| compound | symmetry | theory | distance from Cr to its farthest first-shell neighbor [Å] |
|---|---|---|---|
| Ta11Cr | Cmmm, no. 65 | r²SCAN | 2.797 |